Relaxed structures from a DFT study of these cases:
- C on O's site with added H near the interface of amorphous Al2O3 on bixbyite In2O3(001)
- C on O's site near the interface of amorphous Al2O3 on bixbyite In2O3(001)

They can include metastable forms and reference structures, such as a clean host or a free molecule. Learned potentials proposed many of the starting structures, and made any amorphous part.

A periodic cell (Al44CIn48O137, charge -1, net moment 1 μB), relaxed in r2SCAN:
230
Lattice="10.1571 0 0 0 10.1571 0 0 0 26.5713" pbc="T T T"
O 6.568 4.006 0.134
O 1.962 4.516 0.187
O 3.875 9.409 0.331
In 2.652 7.711 0.908
In 0.1 4.933 1.014
In 7.888 2.663 1.142
In 7.588 7.705 1.13
In 0.208 9.784 1.067
In 5.271 0.531 1.25
In 2.715 2.792 1.174
In 5.29 5.386 1.166
O 9.315 1.203 2.103
O 1.184 6.4 2.123
O 6.305 9.064 2.124
O 4.199 4 2.223
O 3.986 6.756 2.294
O 1.718 9.12 2.405
O 3.649 1.316 2.527
O 8.765 4.12 2.474
O 6.753 6.287 2.492
O 9.062 8.618 2.461
O 6.497 1.704 2.631
O 1.38 3.603 2.639
In 7.824 0.092 3.32
In 2.648 5.216 3.293
In 0.481 7.73 3.637
In 5.502 7.72 3.639
In 4.909 2.656 3.749
In 9.985 2.661 3.667
In 2.655 0.134 3.969
In 7.784 5.206 4.03
O 4 8.703 4.733
O 1.349 1.691 4.821
O 6.438 3.661 4.817
O 9.099 6.791 4.789
O 6.783 9.167 4.84
O 8.741 1.255 4.862
O 3.652 4.125 4.895
O 1.73 6.336 4.866
O 9.206 4.018 5.248
O 6.317 6.422 5.218
O 1.245 9.097 5.197
O 4.093 1.317 5.265
In 0.153 0.486 6.216
In 2.686 2.695 6.217
In 7.776 2.686 6.221
In 5.219 4.887 6.227
In 0.151 5.574 6.213
In 2.67 7.768 6.202
In 7.751 7.766 6.197
In 5.23 9.953 6.191
O 6.334 1.356 7.176
O 1.268 4.042 7.194
O 4.102 6.436 7.178
O 9.178 9.113 7.162
O 8.728 6.354 7.542
O 3.642 9.203 7.522
O 1.717 1.279 7.569
O 9.117 1.724 7.636
O 6.803 4.125 7.551
O 1.332 6.811 7.632
O 6.412 8.746 7.608
O 4.027 3.659 7.662
In 7.75 0.165 8.401
In 2.687 5.247 8.421
In 4.868 7.795 8.742
In 0.496 2.707 8.759
In 5.584 2.717 8.778
In 9.944 7.785 8.755
In 2.691 0.176 9.093
In 7.764 5.258 9.096
O 6.424 6.844 9.831
O 1.335 8.769 9.848
O 6.808 1.303 9.944
O 4.026 1.752 9.922
O 9.116 3.671 9.867
O 3.644 6.39 9.943
O 8.719 9.217 9.926
O 1.711 4.146 9.968
O 1.266 1.38 10.339
O 6.369 4.081 10.31
O 9.188 6.445 10.322
O 4.103 9.172 10.293
In 5.214 0.553 11.323
In 2.687 2.724 11.326
In 7.793 2.734 11.302
In 0.128 4.896 11.303
In 5.267 5.647 11.306
In 2.692 7.83 11.27
In 7.721 7.803 11.312
In 0.127 10.009 11.281
O 4.147 4.069 12.175
O 6.282 9.164 12.232
O 1.235 6.455 12.304
O 9.213 1.396 12.38
O 6.798 6.391 12.618
O 9.133 8.78 12.62
O 1.712 9.221 12.594
O 6.436 1.836 12.663
O 1.347 3.672 12.73
O 8.749 4.144 12.658
O 4.028 6.897 12.668
O 3.642 1.371 12.81
In 7.712 0.131 13.403
In 2.715 5.314 13.368
In 0.447 7.748 13.82
In 4.936 2.817 13.865
In 10.001 2.787 13.96
In 5.386 7.822 14.098
In 2.585 0.138 14.174
In 7.851 5.35 14.171
O 3.68 4.238 14.817
O 8.939 7.026 14.82
O 7.02 8.997 14.863
O 6.688 3.572 15.103
O 8.714 1.219 15.181
O 5.678 1.268 15.249
O 1.228 1.588 15.181
O 6.069 6.117 15.237
O 2.058 6.431 15.217
O 1.09 9.121 15.306
O 9.351 4.226 15.362
C 3.842 8.902 15.441
Al 7.2 1.98 15.79
Al 8.083 8.133 15.927
Al 0.021 0.292 16.092
Al 4.596 0.402 16.342
Al 6.032 4.759 16.316
Al 3.055 5.029 16.297
Al 2.425 7.771 16.405
O 1.556 4.088 16.581
Al 10.093 4.878 16.818
O 3.537 1.694 16.915
Al 1.862 2.296 16.884
O 9.191 9.161 16.882
O 4.599 4.176 17.13
O 7.105 7.644 17.287
O 7.469 4.832 17.39
O 9.634 6.501 17.386
O 3.16 6.356 17.501
O 0.617 1.163 17.564
O 7.315 2.042 17.556
O 5.625 9.942 17.594
O 1.525 8.481 17.851
Al 7.832 6.367 18.262
Al 9.908 8.15 18.282
Al 4.061 3.078 18.439
Al 7.979 3.46 18.433
O 9.728 3.975 18.444
Al 5.949 8.303 18.51
Al 6.54 0.81 18.746
O 2.286 2.901 18.651
O 4.235 8.148 19.004
O 6.218 6.498 19.207
Al 2.602 8.73 19.241
Al 0.771 0.777 19.302
Al 3.747 6.354 19.273
O 5.01 1.806 19.413
Al 1 3.646 19.57
O 4.184 4.535 19.623
O 8.855 7.117 19.569
O 6.898 9.371 19.564
O 9.82 9.553 19.591
O 2.458 0.258 19.732
O 6.907 3.859 19.725
O 7.706 1.417 20.057
O 2.146 7.244 20.066
O 0.246 2.186 20.269
Al 5.958 5.265 20.504
Al 8.274 9.823 20.641
O 1.798 4.753 20.692
Al 3.942 0.999 20.764
Al 6.471 2.538 20.915
O 4.394 6.335 21.116
Al 8.475 6.837 21.276
Al 3.634 4.211 21.448
Al 1.51 6.355 21.438
O 3.084 2.41 21.524
Al 9.287 2.26 21.681
O 7.258 5.681 21.707
O 5.541 1.188 21.754
O 5.435 3.932 21.75
O 7.843 8.415 21.843
O 3.731 9.466 21.758
O 9.981 6.175 21.992
O 9.164 0.513 22.051
O 7.76 2.953 22.11
Al 4.02 7.701 22.163
O 0.215 3.373 22.613
O 2.373 7.291 22.727
Al 1.92 2.793 22.922
O 1.485 0.915 22.957
Al 6.895 4.254 23.037
O 2.858 4.426 23.089
Al 2.937 10.116 23.184
Al 0.007 0.025 23.41
Al 9.945 4.968 23.374
Al 6.913 8.312 23.37
Al 5.712 1.179 23.491
O 5.199 7.738 23.503
O 0.114 8.511 23.933
O 6.871 10.018 24.024
O 4.091 0.883 24.13
O 8.413 4.686 24.127
O 6.145 2.723 24.166
O 6.094 5.379 24.157
O 7.932 7.373 24.437
O 0.898 5.818 24.494
Al 1.753 7.613 24.466
O 2.506 9.267 24.617
O 1.72 2.978 24.703
O 9.489 0.994 24.796
Al 4.85 6.371 24.895
Al 2.436 4.754 25.014
Al 7.483 5.774 25.243
O 3.147 6.768 25.345
Al 7.915 0.328 25.397
Al 9.444 7.75 25.389
Al 0.468 2.164 25.606
Al 5.336 3.223 25.632
O 4.221 4.6 25.594
Al 3.217 0.404 25.736
O 6.049 6.745 26.279
O 0.877 8.022 26.306
O 8.61 9.118 26.316
O 4.24 1.951 26.435
O 6.939 1.161 26.534
O 8.802 6.308 26.517
O 1.586 1.07 26.559
O 9.595 3.165 26.562

A periodic cell (Al44CIn48O137, charge -2), relaxed in r2SCAN:
230
Lattice="10.1571 0 0 0 10.1571 0 0 0 26.5713" pbc="T T T"
O 6.554 3.984 0.15
O 1.954 4.499 0.181
O 3.867 9.394 0.33
In 2.642 7.694 0.903
In 0.094 4.916 1.01
In 7.882 2.645 1.145
In 7.581 7.691 1.129
In 0.202 9.768 1.065
In 5.262 0.516 1.25
In 2.706 2.778 1.173
In 5.279 5.375 1.164
O 9.309 1.187 2.101
O 1.177 6.384 2.118
O 6.297 9.048 2.12
O 4.19 3.985 2.222
O 3.978 6.742 2.289
O 1.712 9.105 2.402
O 3.64 1.301 2.525
O 8.759 4.106 2.471
O 6.746 6.272 2.488
O 9.055 8.603 2.459
O 6.489 1.687 2.631
O 1.37 3.589 2.635
In 7.818 0.076 3.322
In 2.642 5.2 3.294
In 0.475 7.714 3.637
In 5.497 7.705 3.639
In 9.979 2.646 3.67
In 4.901 2.642 3.751
In 2.649 0.118 3.969
In 7.776 5.19 4.03
O 3.992 8.685 4.724
O 1.345 1.676 4.815
O 6.434 3.645 4.813
O 9.092 6.773 4.779
O 6.774 9.149 4.833
O 8.735 1.242 4.858
O 3.647 4.108 4.893
O 1.723 6.322 4.858
O 9.2 4.002 5.242
O 6.309 6.404 5.212
O 1.239 9.081 5.19
O 4.087 1.3 5.259
In 0.15 0.472 6.219
In 2.682 2.678 6.223
In 7.77 2.672 6.227
In 5.216 4.869 6.236
In 0.145 5.556 6.215
In 7.745 7.749 6.199
In 2.663 7.752 6.204
In 5.223 9.938 6.193
O 9.17 9.097 7.143
O 6.327 1.342 7.171
O 1.263 4.023 7.188
O 4.095 6.419 7.173
O 6.801 4.109 7.549
O 8.719 6.333 7.53
O 3.636 9.189 7.509
O 1.715 1.261 7.56
O 9.114 1.71 7.63
O 1.327 6.787 7.617
O 6.404 8.731 7.597
O 4.026 3.643 7.659
In 7.74 0.153 8.403
In 2.682 5.23 8.431
In 4.861 7.78 8.742
In 0.492 2.693 8.767
In 5.578 2.699 8.797
In 9.942 7.768 8.75
In 2.689 0.161 9.097
In 7.764 5.238 9.106
O 6.417 6.825 9.807
O 1.344 8.748 9.808
O 6.801 1.283 9.95
O 4.017 1.735 9.917
O 9.11 3.65 9.871
O 3.642 6.374 9.945
O 8.714 9.198 9.897
O 1.706 4.129 9.964
O 1.257 1.367 10.323
O 6.366 4.062 10.307
O 9.199 6.423 10.3
O 4.115 9.156 10.276
In 2.681 2.701 11.344
In 7.793 2.718 11.322
In 0.128 4.884 11.316
In 5.275 5.635 11.331
In 2.707 7.82 11.28
In 7.689 7.792 11.295
In 0.124 9.99 11.268
In 5.191 0.534 11.358
O 4.143 4.059 12.175
O 1.232 6.446 12.325
O 6.272 9.15 12.263
O 9.221 1.376 12.384
O 6.872 6.305 12.546
O 1.707 9.206 12.516
O 9.096 8.747 12.555
O 6.432 1.821 12.67
O 1.355 3.681 12.725
O 8.77 4.111 12.675
O 4.058 6.899 12.685
O 3.614 1.345 12.797
In 7.744 0.12 13.41
In 2.731 5.324 13.381
In 0.383 7.76 13.783
In 4.905 2.775 13.864
In 10.028 2.793 13.988
In 2.5 0.061 14.21
In 7.851 5.355 14.162
In 5.315 7.941 14.23
O 3.671 4.203 14.817
O 8.932 7.007 14.86
O 7.082 9.026 14.892
O 0.676 9.362 15.015
O 6.696 3.601 15.091
O 8.689 1.29 15.206
O 1.27 1.698 15.217
O 6.04 6.138 15.208
O 5.675 1.301 15.27
O 2.11 6.41 15.27
O 9.379 4.259 15.378
C 3.794 8.999 15.454
Al 7.18 2.021 15.802
Al 8.123 8.154 15.969
Al 10.065 0.344 16.116
Al 4.604 0.367 16.33
Al 6.033 4.78 16.285
Al 3.087 5.015 16.291
Al 2.628 7.737 16.402
O 1.588 4.127 16.655
Al 10.126 4.915 16.822
Al 1.877 2.299 16.885
O 3.575 1.705 16.977
O 9.171 9.171 16.992
O 4.632 4.161 17.124
O 7.053 7.65 17.289
O 7.453 4.858 17.394
O 9.626 6.52 17.43
O 3.357 6.36 17.476
O 0.605 1.188 17.571
O 7.336 2.072 17.575
O 5.662 10.005 17.617
O 1.592 8.477 17.717
Al 7.825 6.393 18.24
Al 9.995 8.141 18.337
Al 4.077 3.012 18.4
Al 8.007 3.497 18.419
O 9.742 4.009 18.448
Al 5.929 8.413 18.469
O 2.301 2.892 18.681
Al 6.582 0.839 18.767
O 4.221 8.152 19.046
Al 4.196 6.283 19.098
O 6.081 6.422 19.161
Al 2.556 8.709 19.214
Al 0.788 0.804 19.302
O 5.056 1.808 19.445
Al 1.021 3.676 19.565
O 4.267 4.469 19.607
O 8.752 7.121 19.59
O 6.893 9.373 19.589
O 9.828 9.585 19.593
O 2.481 0.265 19.7
O 6.976 3.842 19.758
O 7.729 1.404 20.098
O 1.634 7.556 20.102
O 0.252 2.214 20.268
Al 5.994 5.175 20.525
Al 8.297 9.81 20.641
Al 3.925 0.999 20.75
O 1.818 4.83 20.661
Al 6.461 2.509 20.927
O 4.29 6.314 21.059
Al 8.458 6.835 21.297
Al 3.604 4.265 21.413
Al 1.44 6.438 21.378
O 3.072 2.427 21.504
Al 9.272 2.253 21.659
O 7.222 5.697 21.722
O 5.523 1.176 21.773
O 5.429 3.92 21.769
O 3.728 9.452 21.758
O 7.845 8.418 21.863
O 9.945 6.152 22.008
O 9.171 0.509 22.058
O 7.748 2.935 22.135
Al 3.998 7.683 22.138
O 0.213 3.363 22.605
O 2.367 7.263 22.717
Al 1.925 2.788 22.911
O 1.493 0.905 22.962
Al 6.881 4.223 23.06
O 2.866 4.407 23.098
Al 2.937 10.097 23.181
Al 0.013 0.015 23.405
Al 9.944 4.95 23.37
Al 6.899 8.302 23.369
Al 5.699 1.164 23.502
O 5.19 7.704 23.477
O 0.111 8.497 23.932
O 6.852 10.001 24.037
O 4.081 0.865 24.14
O 8.408 4.674 24.132
O 6.137 2.706 24.183
O 6.088 5.357 24.172
O 7.922 7.364 24.438
Al 1.749 7.59 24.446
O 0.887 5.807 24.5
O 2.501 9.245 24.613
O 1.709 2.965 24.699
O 9.485 0.974 24.799
Al 4.839 6.353 24.891
Al 2.429 4.734 25.001
Al 7.481 5.769 25.24
O 3.141 6.755 25.343
Al 7.91 0.311 25.397
Al 9.442 7.737 25.384
Al 0.461 2.149 25.6
Al 5.324 3.21 25.643
O 4.213 4.588 25.604
Al 3.205 0.385 25.734
O 6.041 6.734 26.276
O 0.866 8.014 26.312
O 8.602 9.101 26.315
O 4.232 1.936 26.44
O 6.936 1.141 26.538
O 8.795 6.295 26.516
O 1.58 1.056 26.556
O 9.587 3.147 26.561

A periodic cell (Al44CIn48O137, charge +1, net moment 3 μB), relaxed in r2SCAN:
230
Lattice="10.1571 0 0 0 10.1571 0 0 0 26.5713" pbc="T T T"
O 6.578 4.028 0.117
O 1.971 4.535 0.203
O 3.881 9.419 0.327
In 2.66 7.728 0.925
In 0.104 4.946 1.03
In 7.89 2.676 1.138
In 7.601 7.72 1.139
In 0.215 9.801 1.071
In 2.72 2.803 1.183
In 5.312 5.397 1.185
In 5.276 0.537 1.251
O 9.316 1.218 2.095
O 1.194 6.418 2.124
O 6.313 9.075 2.126
O 4.21 4.008 2.22
O 3.998 6.765 2.299
O 1.724 9.135 2.405
O 3.656 1.325 2.525
O 8.767 4.129 2.475
O 6.767 6.301 2.498
O 9.073 8.634 2.461
O 6.504 1.716 2.622
O 1.385 3.617 2.644
In 7.829 0.103 3.315
In 2.658 5.228 3.29
In 0.486 7.742 3.637
In 5.51 7.73 3.638
In 4.916 2.662 3.745
In 9.99 2.67 3.66
In 2.662 0.144 3.965
In 7.791 5.213 4.03
O 4.008 8.71 4.738
O 1.353 1.699 4.819
O 6.443 3.669 4.814
O 9.107 6.797 4.788
O 6.79 9.176 4.841
O 8.747 1.26 4.858
O 3.658 4.133 4.897
O 1.738 6.342 4.866
O 9.212 4.022 5.247
O 6.32 6.429 5.221
O 1.255 9.103 5.198
O 4.097 1.325 5.265
In 0.159 0.493 6.2
In 2.689 2.701 6.204
In 7.782 2.689 6.202
In 5.223 4.892 6.217
In 0.163 5.577 6.195
In 2.679 7.772 6.19
In 7.756 7.77 6.184
In 5.233 9.956 6.178
O 6.337 1.356 7.167
O 1.273 4.049 7.197
O 4.108 6.436 7.192
O 9.186 9.118 7.154
O 6.804 4.118 7.546
O 8.741 6.36 7.539
O 3.647 9.205 7.531
O 1.72 1.285 7.573
O 9.117 1.73 7.633
O 1.349 6.816 7.63
O 6.419 8.746 7.612
O 4.025 3.66 7.668
In 7.757 0.167 8.367
In 2.689 5.249 8.409
In 0.5 2.711 8.738
In 5.58 2.699 8.746
In 4.867 7.799 8.725
In 9.965 7.793 8.717
In 2.687 0.176 9.082
In 7.784 5.241 9.061
O 6.422 6.821 9.817
O 6.803 1.278 9.931
O 4.024 1.748 9.939
O 9.13 3.677 9.87
O 1.334 8.769 9.865
O 8.733 9.226 9.908
O 1.72 4.155 9.976
O 3.633 6.395 9.967
O 1.259 1.387 10.345
O 6.376 4.059 10.293
O 9.214 6.448 10.31
O 4.098 9.162 10.306
In 5.25 5.602 11.227
In 7.752 7.797 11.218
In 5.211 0.535 11.291
In 2.677 2.719 11.316
In 7.794 2.715 11.254
In 0.156 4.913 11.285
In 2.682 7.845 11.284
In 0.118 10.013 11.259
O 4.137 4.069 12.173
O 6.296 9.125 12.204
O 9.191 1.391 12.373
O 1.24 6.468 12.38
O 6.423 1.808 12.624
O 8.754 4.146 12.633
O 6.838 6.347 12.572
O 9.086 8.779 12.611
O 1.693 9.242 12.617
O 1.37 3.691 12.748
O 4.04 6.896 12.687
O 3.603 1.352 12.872
In 7.692 0.132 13.392
In 2.729 5.306 13.408
In 4.939 2.797 13.805
In 5.64 7.661 13.816
In 0.395 7.811 13.807
In 9.96 2.806 13.889
In 2.38 0.277 14.23
In 7.909 5.327 14.166
O 3.844 4.288 14.828
O 8.915 7.031 14.89
O 6.917 8.976 14.864
O 0.994 1.621 15.149
O 6.717 3.568 15.064
C 3.968 8.836 15.117
O 8.616 1.125 15.188
O 5.716 1.277 15.194
O 6.139 6.133 15.252
O 2.197 6.369 15.313
O 0.962 9.182 15.285
O 9.344 4.204 15.367
Al 7.205 1.998 15.779
Al 7.969 8.111 15.942
Al 10.049 0.27 16.101
Al 4.706 0.304 16.185
O 3.237 1.203 16.305
Al 6.041 4.717 16.258
Al 3.121 4.933 16.32
O 1.615 3.964 16.475
Al 1.829 2.18 16.795
Al 0.029 4.772 16.788
Al 1.761 7.16 16.849
O 9.098 9.091 16.926
O 4.651 4.066 17.156
O 0.151 6.491 17.273
O 7.025 7.621 17.341
O 7.481 4.869 17.388
O 7.292 2.085 17.541
O 0.555 1.133 17.569
O 5.612 9.973 17.552
O 3.029 6.139 17.69
O 1.452 8.537 17.947
Al 9.826 8.157 18.336
O 9.771 3.95 18.395
Al 7.48 6.311 18.393
O 2.405 2.832 18.529
Al 8.002 3.465 18.45
Al 5.864 8.394 18.508
Al 4.139 3.233 18.628
Al 6.515 0.864 18.731
O 4.165 8.191 18.929
Al 0.714 0.736 19.308
O 5.971 6.513 19.252
Al 2.566 8.762 19.299
O 4.974 1.806 19.369
Al 3.768 6.402 19.375
O 8.781 6.984 19.422
Al 1.087 3.605 19.506
O 6.83 9.421 19.572
O 9.738 9.523 19.622
O 6.884 3.921 19.709
O 4.215 4.581 19.738
O 2.412 0.286 19.76
O 7.696 1.469 20.01
O 2.165 7.266 20.123
O 0.272 2.193 20.238
O 1.825 4.741 20.633
Al 5.912 5.293 20.622
Al 8.219 9.871 20.672
Al 3.937 1.007 20.785
Al 6.512 2.579 20.939
O 4.382 6.373 21.202
Al 8.511 6.835 21.244
O 3.096 2.43 21.531
Al 3.64 4.208 21.521
Al 1.557 6.321 21.478
O 5.565 1.218 21.731
Al 9.341 2.298 21.69
O 7.273 5.721 21.686
O 5.452 3.936 21.8
O 7.858 8.413 21.796
O 3.729 9.496 21.761
O 9.152 0.553 22.038
O 10.002 6.175 21.958
O 7.804 2.996 22.09
Al 4.008 7.742 22.241
O 0.237 3.413 22.602
O 2.364 7.317 22.758
O 1.469 0.944 22.941
Al 1.914 2.81 22.947
Al 6.918 4.225 23.105
O 2.816 4.473 23.079
Al 2.921 10.151 23.191
Al 10.15 0.049 23.413
Al 9.947 4.994 23.388
Al 6.936 8.31 23.366
Al 5.72 1.18 23.487
O 5.218 7.772 23.53
O 0.109 8.54 23.929
O 6.896 10.029 23.994
O 4.091 0.918 24.109
O 8.421 4.687 24.139
O 6.109 5.404 24.147
O 6.167 2.73 24.159
O 7.954 7.369 24.422
O 0.889 5.846 24.5
Al 1.749 7.644 24.498
O 2.512 9.295 24.617
O 1.72 3.006 24.712
O 9.486 1.026 24.788
Al 4.858 6.369 24.916
Al 2.433 4.793 25.046
Al 7.488 5.786 25.265
O 3.15 6.772 25.346
Al 7.919 0.344 25.395
Al 9.448 7.765 25.392
Al 0.469 2.184 25.619
Al 5.341 3.223 25.637
O 4.226 4.601 25.562
Al 3.223 0.425 25.747
O 6.06 6.749 26.282
O 0.89 8.037 26.293
O 8.613 9.135 26.311
O 4.24 1.96 26.43
O 6.926 1.184 26.512
O 8.808 6.327 26.521
O 1.589 1.086 26.558
O 9.596 3.189 26.564

A periodic cell (Al44CIn48O137), relaxed in r2SCAN:
230
Lattice="10.1571 0 0 0 10.1571 0 0 0 26.5713" pbc="T T T"
O 6.573 4.028 0.108
O 1.954 4.524 0.191
O 3.87 9.413 0.327
In 2.648 7.717 0.916
In 0.092 4.939 1.021
In 7.878 2.67 1.133
In 7.584 7.708 1.134
In 0.202 9.787 1.065
In 5.266 0.532 1.246
In 2.709 2.797 1.175
In 5.289 5.391 1.171
O 9.306 1.208 2.089
O 1.183 6.407 2.12
O 6.301 9.067 2.122
O 4.2 4 2.215
O 3.984 6.758 2.295
O 1.713 9.124 2.399
O 3.647 1.319 2.521
O 8.757 4.12 2.47
O 6.751 6.289 2.49
O 9.06 8.622 2.458
O 6.494 1.71 2.619
O 1.375 3.609 2.637
In 7.819 0.094 3.311
In 2.647 5.218 3.287
In 0.477 7.732 3.632
In 5.501 7.72 3.635
In 4.907 2.655 3.742
In 9.982 2.659 3.656
In 2.655 0.134 3.96
In 7.782 5.204 4.025
O 4 8.704 4.726
O 1.347 1.689 4.809
O 6.437 3.659 4.81
O 9.098 6.787 4.782
O 6.783 9.166 4.835
O 8.74 1.252 4.852
O 3.65 4.123 4.887
O 1.728 6.334 4.859
O 9.205 4.013 5.241
O 6.316 6.42 5.214
O 1.246 9.094 5.19
O 4.093 1.315 5.258
In 0.153 0.483 6.199
In 2.686 2.69 6.202
In 7.777 2.681 6.204
In 5.219 4.884 6.214
In 0.154 5.568 6.195
In 2.671 7.764 6.186
In 7.751 7.762 6.184
In 5.229 9.95 6.178
O 6.336 1.349 7.164
O 1.267 4.036 7.187
O 4.103 6.432 7.167
O 9.18 9.107 7.151
O 6.806 4.115 7.543
O 8.732 6.348 7.534
O 3.645 9.194 7.515
O 1.716 1.272 7.556
O 9.115 1.72 7.626
O 1.338 6.803 7.618
O 6.413 8.74 7.604
O 4.027 3.657 7.652
In 7.752 0.159 8.375
In 2.687 5.239 8.398
In 0.498 2.699 8.737
In 4.866 7.787 8.722
In 9.952 7.774 8.726
In 5.588 2.706 8.752
In 2.691 0.165 9.072
In 7.778 5.237 9.074
O 6.424 6.822 9.813
O 1.336 8.753 9.839
O 6.817 1.289 9.934
O 4.033 1.736 9.884
O 9.129 3.66 9.868
O 3.64 6.379 9.928
O 8.722 9.207 9.904
O 1.713 4.145 9.964
O 1.266 1.371 10.321
O 6.384 4.064 10.302
O 9.203 6.429 10.313
O 4.094 9.154 10.294
In 0.114 10.001 11.237
In 5.217 0.538 11.286
In 2.695 2.719 11.284
In 7.806 2.719 11.281
In 0.143 4.879 11.3
In 5.264 5.625 11.258
In 2.684 7.808 11.255
In 7.734 7.785 11.253
O 4.154 4.061 12.147
O 6.306 9.146 12.194
O 1.238 6.432 12.335
O 9.232 1.381 12.376
O 6.457 1.81 12.648
O 6.816 6.379 12.607
O 4.034 6.87 12.64
O 9.115 8.755 12.6
O 1.647 9.198 12.579
O 3.649 1.384 12.738
O 1.373 3.646 12.749
O 8.771 4.119 12.662
In 7.735 0.124 13.371
In 2.744 5.283 13.372
In 4.953 2.794 13.803
In 0.412 7.754 13.786
In 5.528 7.745 13.925
In 10.026 2.747 13.961
In 2.558 0.129 14.085
In 7.901 5.325 14.165
O 3.821 4.261 14.811
O 7.049 8.992 14.831
O 8.953 7.001 14.894
C 4.202 9.229 15.025
O 6.719 3.533 15.094
O 5.69 1.243 15.225
O 8.735 1.163 15.193
O 1.226 1.459 15.176
O 6.143 6.128 15.235
O 2.195 6.372 15.232
O 9.375 4.193 15.375
O 1.132 8.932 15.422
Al 7.235 1.948 15.784
Al 8.028 8.118 15.941
Al 0.049 0.201 16.124
Al 6.038 4.728 16.254
Al 3.109 5.008 16.291
Al 4.645 0.432 16.384
O 1.623 3.986 16.469
Al 1.696 7.35 16.677
Al 0.053 4.819 16.791
O 3.551 1.671 16.933
Al 1.878 2.24 16.895
O 9.156 9.102 16.924
O 4.631 4.207 17.158
O 0.153 6.551 17.246
O 7.063 7.646 17.335
O 7.487 4.886 17.369
O 0.604 1.138 17.578
O 7.32 2.071 17.553
O 2.966 6.26 17.608
O 5.654 9.986 17.63
O 1.451 8.598 17.98
Al 7.997 3.493 18.421
O 9.752 4.011 18.409
Al 7.51 6.328 18.375
Al 9.854 8.164 18.365
Al 4.061 3.118 18.473
Al 5.879 8.386 18.529
O 2.285 2.926 18.636
Al 6.547 0.853 18.779
O 4.172 8.175 18.963
O 6.015 6.526 19.25
Al 0.73 0.762 19.327
Al 3.688 6.366 19.308
Al 2.577 8.773 19.314
O 5.012 1.841 19.429
O 8.802 6.983 19.434
Al 1.006 3.658 19.573
O 6.858 9.392 19.612
O 9.749 9.542 19.648
O 6.904 3.917 19.701
O 4.177 4.542 19.658
O 2.429 0.304 19.779
O 7.698 1.45 20.062
O 2.122 7.281 20.121
O 0.216 2.204 20.253
Al 5.878 5.267 20.558
O 1.796 4.77 20.69
Al 8.229 9.857 20.697
Al 3.933 1.026 20.791
Al 6.458 2.572 20.915
O 4.328 6.329 21.163
Al 8.473 6.818 21.241
O 3.071 2.431 21.541
Al 3.601 4.224 21.474
Al 1.517 6.356 21.484
Al 9.28 2.285 21.692
O 7.223 5.711 21.679
O 5.543 1.203 21.754
O 5.416 3.933 21.766
O 7.86 8.397 21.821
O 3.719 9.475 21.761
O 9.966 6.173 21.969
O 9.133 0.544 22.074
O 7.754 2.992 22.09
Al 3.996 7.714 22.203
O 0.207 3.392 22.611
O 2.352 7.316 22.763
O 1.467 0.925 22.948
Al 1.902 2.802 22.94
Al 6.88 4.245 23.065
O 2.821 4.453 23.095
Al 2.917 10.126 23.191
Al 10.15 0.038 23.424
Al 9.926 4.979 23.383
Al 6.918 8.297 23.366
Al 5.707 1.174 23.496
O 5.198 7.75 23.509
O 0.093 8.524 23.936
O 6.877 10.014 24.008
O 4.083 0.889 24.123
O 8.393 4.684 24.126
O 6.14 2.728 24.158
O 6.081 5.391 24.151
O 7.928 7.358 24.433
O 0.873 5.832 24.496
Al 1.733 7.635 24.498
O 2.486 9.288 24.627
O 1.708 2.986 24.71
O 9.48 1.005 24.807
Al 4.838 6.372 24.907
Al 2.421 4.771 25.026
Al 7.465 5.764 25.262
Al 7.907 0.327 25.398
O 3.135 6.774 25.351
Al 9.429 7.746 25.39
Al 0.459 2.172 25.62
Al 5.327 3.228 25.63
O 4.211 4.604 25.584
Al 3.21 0.416 25.744
O 6.04 6.748 26.279
O 0.869 8.022 26.299
O 8.598 9.117 26.314
O 4.232 1.958 26.43
O 6.921 1.172 26.517
O 8.791 6.31 26.521
O 1.58 1.079 26.566
O 9.583 3.181 26.559
